Simulation summary

Formula  System  Functional  Remark  Result
amorphous In-Ga-Zn oxide (In:Ga:Zn = 4:1:1)  In atom (bonded to 5 O; to 6 O without the defect; 2.35 Å from the defect) at an O vacancy holding one H (charge +1; as H on metal; the missing O was bonded to 3 In and 1 Zn; nearest metals Zn at 1.9 Å, In at 2.1 Å, In at 2.2 Å, In at 2.4 Å and In at 3.6 Å)  LAK on r2SCAN geometries  such values missed their lab check, which had only other elements; a learned potential made the glass; the sign means little, as η is near 1  ¹¹⁵In NQCC (C_Q) -184 MHz
amorphous In-Zn-O with In:Zn = 1:2  In atom (bonded to 5 O; 2.54 Å from the defect) at an O vacancy holding two H (charge +2; as one H on metal and a hydroxyl; the missing O was bonded to 2 In and 2 Zn; nearest metals Zn at 1.9 Å, In at 2.0 Å, In at 2.3 Å, Zn at 3.0 Å and Zn at 3.5 Å)  DFT-r2SCAN  such values missed their lab check, which had only other elements; a learned potential made the glass  ¹¹⁵In NQCC (C_Q) 102 MHz; EFG asymmetry parameter η 0.41
amorphous In-Zn-O with In:Zn = 1:1  In atom (bonded to 6 O at 2.11 to 2.30 Å), no defects, quench #2  LAK on r2SCAN geometries  such values missed their lab check, which had only other elements; a learned potential made the glass  ¹¹⁵In NQCC (C_Q) 173 MHz
In2O3 in the amorphous phase  In atom (neighbours O at 2.08, 2.13, 2.31, 2.40 and 2.61 Å; H at 1.81 Å; nearest metal In at 3.22 Å; 1.81 Å from the defect) at an O vacancy holding one H (charge +1; as H on metal; the missing O was bonded to 3 In; nearest metals In at 1.9 Å, In at 2.3 Å, In at 2.4 Å, In at 3.4 Å and In at 4.0 Å)  DFT-r2SCAN  such values missed their lab check, which had only other elements; a learned potential made the glass  ¹¹⁵In NQCC (C_Q) -287 MHz; EFG asymmetry parameter η 0.63
amorphous In-Ga-O with In:Ga = 3:1  In atom (bonded to 5 O; 3.90 Å from the defect) at an O vacancy holding two H (charge 0; as two H on metals; the missing O was bonded to 1 In and 2 Ga; nearest metals Ga at 1.8 Å, In at 2.2 Å, Ga at 2.5 Å, Ga at 2.9 Å and Ga at 3.5 Å)  LAK on r2SCAN geometries  such values missed their lab check, which had only other elements; a learned potential made the glass  ¹¹⁵In NQCC (C_Q) 261 MHz
InGaZnO4 in the amorphous phase  In atom (bonded to 5 O; 3.78 Å from the defect) at an O vacancy holding one H (charge -1; as H on metal; the missing O was bonded to 1 In, 1 Ga and 1 Zn; nearest metals In at 1.5 Å, Ga at 1.6 Å, Ga at 2.6 Å, Ga at 3.5 Å and Ga at 3.6 Å)  DFT-r2SCAN  such values missed their lab check, which had only other elements; a learned potential made the glass; the structure isn't a minimum in HSE06; metals trap two of the electrons, and in HSE06 such forms are almost never as stable as charge +1  ¹¹⁵In NQCC (C_Q) 248 MHz; EFG asymmetry parameter η 0.68
amorphous In-Ga-O with In:Ga = 1:5  In atom (neighbours O at 2.08, 2.09, 2.13, 2.18 and 2.20 Å; nearest metal Ga at 2.88 Å; 2.38 Å from the defect) at an O vacancy (charge +2; the missing O was bonded to 1 In and 2 Ga; nearest metals Ga at 2.0 Å, In at 2.4 Å, Ga at 2.5 Å, Ga at 3.4 Å and Ga at 3.7 Å)  LAK on r2SCAN geometries  such values missed their lab check, which had only other elements; a learned potential made the glass; the structure isn't a minimum in HSE06; includes a lasting rearrangement of the glass  ¹¹⁵In NQCC (C_Q) 355 MHz; EFG asymmetry parameter η 0.51
amorphous In-Ga-Zn oxide (In:Ga:Zn = 2:1:1)  In atom (bonded to 5 O; 3.30 Å from the defect) at an O vacancy holding one H (charge +1; as H on metal; the missing O was bonded to 1 In and 2 Ga; nearest metals Ga at 1.8 Å, In at 2.0 Å, Ga at 2.7 Å, Zn at 3.2 Å and In at 3.3 Å)  DFT-r2SCAN  such values missed their lab check, which had only other elements; a learned potential made the glass  ¹¹⁵In NQCC (C_Q) 228 MHz; EFG asymmetry parameter η 0.54
amorphous mixed oxide of indium, gallium and zinc in the atomic proportions 2:1:2  In atom (bonded to 4 O and 1 H; to 4 O without the defect; 2.05 Å from the defect) at interstitial H (charge -1; as H on metal; nearest metals Zn at 1.6 Å, In at 2.0 Å, Zn at 2.8 Å, Zn at 3.5 Å and Zn at 3.6 Å)  LAK on r2SCAN geometries  such values missed their lab check, which had only other elements; a learned potential made the glass; usually not the lowest form at this charge  ¹¹⁵In NQCC (C_Q) 258 MHz
amorphous In-Ga-O with In:Ga = 1:1  In atom (with a share of the trapped electrons; neighbours O at 2.16, 2.18, 2.23 and 2.32 Å; nearest metal In at 2.94 Å; 2.05 Å from the defect) at an O vacancy (charge 0; the missing O was bonded to 4 In; nearest metals In at 1.7 Å, In at 2.1 Å, In at 2.5 Å, In at 2.6 Å and Ga at 3.8 Å)  HSE06 on r2SCAN geometries  such values missed their lab check, which had only other elements; a learned potential made the glass; includes a lasting rearrangement of the glass  ¹¹⁵In NQCC (C_Q) 345 MHz; EFG asymmetry parameter η 0.23
amorphous In-Zn oxide (In:Zn = 2:1)  In atom (bonded to 6 O; 3.04 Å from the defect) at interstitial H (charge +1; as a hydroxyl; nearest metals Zn at 2.3 Å, In at 2.6 Å, In at 2.7 Å, In at 2.8 Å and In at 2.8 Å)  DFT-r2SCAN  such values missed their lab check, which had only other elements; a learned potential made the glass  ¹¹⁵In NQCC (C_Q) -181 MHz; EFG asymmetry parameter η 0.22
amorphous mixed oxide of indium, gallium and zinc in the atomic proportions 4:2:3  In atom (with a share of the trapped electrons; neighbours O at 2.13, 2.13 and 2.26 Å; nearest metal In at 2.81 Å; 1.49 Å from the defect) at an O vacancy (charge 0; the missing O was bonded to 3 In; nearest metals In at 1.5 Å, In at 2.1 Å, In at 2.5 Å, Zn at 2.8 Å and Zn at 3.3 Å)  HSE06 on r2SCAN geometries  such values missed their lab check, which had only other elements; a learned potential made the glass  ¹¹⁵In NQCC (C_Q) 286 MHz; EFG asymmetry parameter η 0.42
amorphous mixed oxide of indium, gallium and zinc in the atomic proportions 5:1:3  In atom (bonded to 5 O; 3.57 Å from the defect) at an O vacancy (charge 0; the missing O was bonded to 3 In and 1 Zn; nearest metals In at 1.7 Å, In at 1.8 Å, In at 2.7 Å, Zn at 2.7 Å and In at 3.6 Å)  DFT-r2SCAN  such values missed their lab check, which had only other elements; a learned potential made the glass  ¹¹⁵In NQCC (C_Q) -288 MHz; EFG asymmetry parameter η 0.47
amorphous mixed oxide of indium, gallium and zinc in the atomic proportions 10:1:1  In atom (bonded to 6 O at 2.10 to 2.43 Å), no defects, quench #3  HSE06 on r2SCAN geometries  such values missed their lab check, which had only other elements; a learned potential made the glass  ¹¹⁵In NQCC (C_Q) 268 MHz
amorphous mixed oxide of indium, gallium and zinc in the atomic proportions 1:2:1  In atom (neighbours O at 2.11, 2.11, 2.13 and 2.17 Å; H at 1.88 Å; nearest metal Ga at 3.06 Å; 1.88 Å from the defect) at an O vacancy holding one H (charge +1; as H on metal; the missing O was bonded to 2 In and 1 Ga; nearest metals In at 2.0 Å, In at 2.1 Å, Ga at 3.0 Å, In at 3.3 Å and Zn at 3.3 Å)  DFT-r2SCAN  such values missed their lab check, which had only other elements; a learned potential made the glass  ¹¹⁵In NQCC (C_Q) 168 MHz; EFG asymmetry parameter η 0.63
amorphous In-Ga-Zn oxide (In:Ga:Zn = 3:1:2)  In atom (bonded to 6 O at 2.08 to 2.37 Å), defect-free, quenched sample 2  HSE06 on r2SCAN geometries  such values missed their lab check, which had only other elements; a learned potential made the glass  ¹¹⁵In NQCC (C_Q) 185 MHz
amorphous In-Ga-Zn oxide (In:Ga:Zn = 2:3:1)  In atom (with a share of the trapped electrons; neighbours O at 2.13, 2.21, 2.22 and 2.42 Å; nearest metal Ga at 2.69 Å; 2.03 Å from the defect) at an O vacancy (charge 0; the missing O was bonded to 1 In, 1 Ga and 1 Zn; nearest metals Ga at 1.4 Å, Zn at 2.0 Å, In at 2.0 Å, In at 3.3 Å and Zn at 3.4 Å)  HSE06 on r2SCAN geometries  such values missed their lab check, which had only other elements; a learned potential made the glass; the sign means little, as η is near 1  ¹¹⁵In NQCC (C_Q) -300 MHz; EFG asymmetry parameter η 0.92
amorphous In-Ga-O with In:Ga = 2:1  In atom (bonded to 6 O; 3.96 Å from the defect) at an O vacancy (charge +2; the missing O was bonded to 1 In and 2 Ga; nearest metals Ga at 2.1 Å, In at 2.4 Å, Ga at 2.6 Å, In at 3.3 Å and In at 3.3 Å)  DFT-r2SCAN  such values missed their lab check, which had only other elements; a learned potential made the glass; the sign means little, as η is near 1  ¹¹⁵In NQCC (C_Q) 108 MHz; EFG asymmetry parameter η 0.91
amorphous mixed oxide of indium, gallium and zinc in the atomic proportions 3:1:1  In atom (bonded to 6 O; 3.70 Å from the defect) at interstitial H (charge -1; as H on metal; nearest metals In at 1.8 Å, Ga at 1.9 Å, In at 2.8 Å, In at 3.0 Å and In at 3.2 Å)  LAK on r2SCAN geometries  such values missed their lab check, which had only other elements; a learned potential made the glass; usually not the lowest form at this charge  ¹¹⁵In NQCC (C_Q) 119 MHz
amorphous In-Zn-O with In:Zn = 1:3  In atom (bonded to 5 O at 2.06 to 2.29 Å), no defects, quench #3  DFT-r2SCAN  such values missed their lab check, which had only other elements; a learned potential made the glass  ¹¹⁵In NQCC (C_Q) -196 MHz; EFG asymmetry parameter η 0.86
amorphous mixed oxide of indium, gallium and zinc in the atomic proportions 2:2:1  In atom (bonded to 6 O at 2.13 to 2.59 Å), no defects, quench #8  HSE06 on r2SCAN geometries  such values missed their lab check, which had only other elements; a learned potential made the glass  ¹¹⁵In NQCC (C_Q) 181 MHz
amorphous In-Zn-O with In:Zn = 5:1  In atom (bonded to 6 O at 2.06 to 2.33 Å), no defects, quench #2  r2SCAN with semicore states  such values missed their lab check, which had only other elements; a learned potential made the glass  ¹¹⁵In NQCC (C_Q) 239 MHz